With GGA-PBEsol, we obtain for monoclinic Al₂GeSiO₇ [Cm] a formation energy of -2.6 eV per atom.